Calculated properties

| formula | symmetry | case | method | result |
|---|---|---|---|---|
| Lu2MgRh | Fm-3m | - | r2SCAN+rVV10 | average C_abs/V of a small sphere in water (λ = 700–1350 nm) 11.4 μm² per μm³; average C_abs/V of a small sphere in water (λ = 400–700 nm) 17.3 μm² per μm³ |
| CaPd3Si2 | P6/mmm | wavelength: 633, thickness: 10 | GGA-PBEsol | average C_abs/V of a small sphere in water (λ = 700–1350 nm) 6.8 μm² per μm³; imaginary part of the interband dielectric function averaged over 800–2500 nm 27.2 |
| half-Heusler VNiSb | - | - | r²SCAN | average C_abs/V of a small sphere in water (λ = 700–1350 nm) 4.8 μm² per μm³; average C_abs/V of a small sphere in water (λ = 400–700 nm) 8.5 μm² per μm³ |
| CaRhAs | Pnma | - | r²SCAN | average C_abs/V of a small sphere in water (λ = 700–1350 nm) 8.9 μm² per μm³; average C_abs/V of a small sphere in water (λ = 400–700 nm) 18.7 μm² per μm³ |